At the rev-vdW-DF2//r2SCAN+rVV10 level, the reaction Ru(PhEt)(Et-chd) → Ru(PhEt)* + Et-chd (with further changes of bonds; Ru(PhEt)(Et-chd) = (1-ethyl-1,4-cyclohexadiene)(ethylbenzene)ruthenium) on Si-H-terminated α-cristobalite SiO2(101) (4.9 groups/nm²) (A = 1.63 nm² per cell) (remark: not checked against measurements; other bonds change too) shows an overall energy change of reaction from isolated reactants to isolated products of 1.12 eV.
At the r2SCAN+rVV10 level, the reaction Ru(EtCp)(C7H8)* + H2 → RuH(C7H8)* + EtCpH on wurtzite CoO(0001) with 5.7 bridging OH per nm² (a model of cobalt's native oxide), carrying the product of Ru(EtCp)2 → C14H17Ru* + H* (by C-H scission, and then H2O leaves to the gas, taking the surface's OH with it) (1.40 nm² cell) (remark: not checked against measurements; other bonds change too; the precursor's own reaction is doubtful) shows an overall energy change of reaction from isolated reactants to isolated products of 2.32 eV and a desorption energy of the gaseous by-product of 1.09 eV.
According to r2SCAN+rVV10, the reaction Ru(tmm)(CO)3 → C7H5O3Ru* + H* (by C-H scission; Ru(tmm)(CO)3 = tricarbonyl(trimethylenemethane)ruthenium) on ruthenium (0001) with 100% of its fcc hollows filled by adsorbed H (A = 1.01 nm² per cell) (remark: not checked against measurements) has a ΔEr for forming the adsorbed products from the non-interacting reactants of 1.18 eV.
According to optB88-vdW//r2SCAN+rVV10, the reaction Co(CO)3(NO) → Co(CO)3* + NO* at a full inhibitor layer of butanethiol (bound by BuSH → C4H9S* + ½ H2; 5.6 per nm²) on pristine (100) surface of TiN (A = 1.78 nm² per cell) (remark: not checked against measurements; other bonds change too; the inhibitors move aside, over an unknown barrier; the reference layer relaxed to a lower form) has a ΔEr for forming the adsorbed products from the non-interacting reactants of 2.07 eV.
At the rev-vdW-DF2//r2SCAN+rVV10 level, the reaction SnCl4 → SnCl3* + Cl* (opening one of the surface's Si-Si bonds) on Si(100) (2×1) reconstructed surface with every dimer atom capped by one Cl (A = 1.18 nm² per cell) (remark: not checked against measurements) shows a ΔEr for forming the adsorbed products from the non-interacting reactants of 1.06 eV.
According to r2SCAN+rVV10, the reaction Ru(EtCp)2 → C14H17Ru* + H* (by C-H scission; Ru(EtCp)2 = bis(ethylcyclopentadienyl)ruthenium) at a full inhibitor layer of butanethiol (bound by BuSH → C4H9S* + ½ H2; 6.1 per nm²), less one molecule per cell, on clean tungsten (110) surface (A = 1.48 nm² per cell) (remark: not checked against measurements; the reference layer relaxed to a lower form) has a ΔEr for forming the adsorbed products from the non-interacting reactants of 0.47 eV.
At the optB88-vdW//r2SCAN+rVV10 level, the reaction Ru(acac)3 → RuC15H21O6* (in which its C bonds to the surface's O; Ru(acac)3 = tris(acetylacetonato)ruthenium) on hydroxylated monoclinic ZrO2(-111) facet bearing 4.5 bridging OH groups per square nanometer (A = 1.33 nm² per cell) (remark: not checked against measurements) shows a ΔEr for forming the adsorbed products from the non-interacting reactants of -1.48 eV.
According to ωB97M-V//r2SCAN+rVV10, the reaction Hf(OtBu)4 → Hf(OtBu)3* + OtBu* (with one of the surface's OH pulled off it and onto the Hf in the product's settled form; Hf(OtBu)4 = tetrakis(tert-butoxo)hafnium) on amorphous InGaZnO4 surface bearing 6.9 OH groups per nm² (A = 2.33 nm² per cell) (remark: not checked against measurements; one patch of a glass that a learned potential made; the slab has a lower form) has an energy change from isolated reactants to adsorbed products, surface annealed of -1.92 eV.
According to HSE06-D3(BJ)//r2SCAN+rVV10, the reaction [C5H4N]H* + Ru(EtCp)2 → [C5H4N]Ru(EtCp)* + EtCpH (Ru(EtCp)2 = bis(ethylcyclopentadienyl)ruthenium) at a full inhibitor layer of pyridine (bound by pyridine → C5H4N* + H*; 2.0 per nm²) on amorphous MoO3 with an OH density of 4.1 nm⁻², as a model of native Mo oxide (A = 1.46 nm² per cell) (remark: not checked against measurements; a structure isn't fully relaxed; one patch of a glass that a learned potential made) has a ΔEr for forming the adsorbed products from the non-interacting reactants of 0.92 eV.
According to ωB97M-V//r2SCAN+rVV10, the reaction C6H6N* + H* → aniline at a full inhibitor layer of aniline (bound by aniline + OH* → C6H6N* + H2O; 3.3 per nm²) on hydroxylated (0001) face of hexagonal La2O3 at an areal OH density of 10.0 nm⁻² (A = 1.20 nm² per cell) (remark: r2SCAN+rVV10 missed its lab check on layers' densities and losses; other bonds change too; the slab has a lower form; the surface has many forms, and lower ones may exist) has an overall reaction energy to the desorbed, non-interacting products of 1.70 eV and a desorption energy of the gaseous by-product of 1.15 eV.
At the r2SCAN+rVV10 level, the reaction HfCl4 → HfCl3* + Cl* at a full inhibitor layer of diethyl disulfide (bound by Et2S2 → 2 C2H5S*; 2.7 per nm²) on clean copper (111) surface (A = 1.48 nm² per cell) (remark: not checked against measurements; the inhibitors move aside, over an unknown barrier) shows a ΔEr for forming the adsorbed products from the non-interacting reactants of -0.50 eV.
At the r2SCAN+rVV10 level, the reaction HfCl4 → HfCl3* + Cl* at a full inhibitor layer of (dimethylamino)trimethylsilane (bound by SiMe3(NMe2) → SiC5H14N* + H*; 2.7 per nm²), less one molecule per cell, on bare CoSi2(111), ending in a Si-Co-Si trilayer (1.10 nm² cell) (remark: not checked against measurements) shows a ΔEr for forming the adsorbed products from the non-interacting reactants of -1.13 eV.
According to rev-vdW-DF2//r2SCAN+rVV10, the reaction Ru(tmm)(CO)3 → RuC6H6O2* + CO* (Ru(tmm)(CO)3 = tricarbonyl(trimethylenemethane)ruthenium) at a full inhibitor layer of aniline (bound by aniline → C6H6N* + ½ H2; 3.9 per nm²) on Mo(110) with a (2×1) overlayer of 0.5 ML O in threefold hollow sites (A = 1.82 nm² per cell) (remark: not checked against measurements; the inhibitors move aside, over an unknown barrier) has a ΔEr for forming the adsorbed products from the non-interacting reactants of 1.72 eV.
According to rev-vdW-DF2//r2SCAN+rVV10, the reaction [C4H9S]* + ZrCl4 → Cl* + [C4H9S]ZrCl3 at a full inhibitor layer of butanethiol (bound by BuSH + OH* → C4H9S* + H2O; 3.3 per nm²) on amorphous HfO2 surface bearing 6.7 OH groups per nm² (A = 1.19 nm² per cell) (remark: not checked against measurements; in the adsorbed product the ligand only bridges to the surface; one patch of a glass that a learned potential made) has a ΔEr for forming the adsorbed products from the non-interacting reactants of -0.79 eV.
According to rev-vdW-DF2//r2SCAN+rVV10, the reaction Ru(EtCp)* + H2 → RuH* + EtCpH on amorphous WO3 with 4.1 OH per nm² (a model of tungsten's native oxide), carrying the product of O-H* + Ru(EtCp)(NC4H4) → O-Ru(EtCp)* + pyrrole (A = 1.46 nm² per cell) (remark: not checked against measurements; a structure isn't fully relaxed; one patch of a glass that a learned potential made; the reference surface relaxed to a lower form) has an overall energy change of reaction from isolated reactants to isolated products of 3.68 eV and a desorption energy of the gaseous by-product of 3.39 eV.
According to optB88-vdW//r2SCAN+rVV10, the reaction N-H* + Ru(C6H6)(chd) → N-Ru(chd)(C6H6·H)* (Ru(C6H6)(chd) = (benzene)(1,3-cyclohexadiene)ruthenium) on β-Si3N4(0001) with mixed OH/NH termination (6.0 and 6.0 groups per nm², respectively) (A = 1.50 nm² per cell) (remark: not checked against measurements; other bonds change too; the path runs on past a lower product; the slab has a lower form) has a ΔEr for forming the adsorbed products from the non-interacting reactants of 2.09 eV.
According to r2SCAN+rVV10, the reaction Hf(MeCp)2Me2 → Hf(MeCp)2Me* + Me* (Hf(MeCp)2Me2 = dimethylbis(methylcyclopentadienyl)hafnium) on bare (001) face of TiSi2 in the C54 structure (Strukturbericht notation) (A = 1.57 nm² per cell) (remark: not checked against measurements; other bonds change too; the slab has a lower form) has a ΔEr for forming the adsorbed products from the non-interacting reactants of -1.97 eV.
According to r2SCAN+rVV10, the reaction Ru(acac)2* + H2 → RuH(acac)* + Hacac on AlN(0001), with NH2 on three in four of the top Al atoms and NH3 on the rest, carrying the product of N-H* + Ru(acac)3 → N-Ru(acac)2* + Hacac (1.00 nm² cell) (remark: not checked against measurements; the gaseous product is hardly bound there; the polar slab has an unscreened field; the precursor's own reaction is doubtful) has a ΔEr for forming the adsorbed products from the non-interacting reactants of 0.88 eV.
At the optB88-vdW//r2SCAN+rVV10 level, the reaction Ru(tmm)(CO)3 → C7H5O3Ru* + H* (by C-H scission; Ru(tmm)(CO)3 = tricarbonyl(trimethylenemethane)ruthenium) at a full inhibitor layer of butylphosphonic acid (bound by BuPO3H2 → PC4H10O3* + ½ H2; 4.8 per nm²), less one molecule per cell, on clean platinum (111) surface (A = 1.67 nm² per cell) (remark: not checked against measurements; the reference layer relaxed to a lower form) shows a ΔEr for forming the adsorbed products from the non-interacting reactants of -0.70 eV.
According to rev-vdW-DF2//r2SCAN+rVV10, the reaction O-[C10H23Si]* + MoO2Cl2 → O-MoOCl2(O[C10H23Si])* at a full inhibitor layer of (dimethylamino)dimethyl(octyl)silane (bound by SiMe2(nOct)(NMe2) + H* → SiC10H23* + C2H7N; 2.7 per nm²) on amorphous Al2O3 surface bearing 7.2 OH groups per nm² (A = 1.11 nm² per cell) (remark: not checked against measurements; one patch of a glass that a learned potential made; the slab has a lower form) has a ΔEr for forming the adsorbed products from the non-interacting reactants of -0.61 eV.
According to optB88-vdW//r2SCAN+rVV10, the reaction MoO2(acac)2 → C10H13MoO6* + H* (by C-H scission, with the H going to the surface's N; MoO2(acac)2 = bis(acetylacetonato)dioxomolybdenum) on bare cubic TaN(100), distorted (A = 1.54 nm² per cell) (remark: not checked against measurements; a structure isn't fully relaxed; its electronic state is in doubt; other bonds change too; the ideal slab's distortion is peculiar to this cell) has a ΔEr for forming the adsorbed products from the non-interacting reactants of -7.03 eV.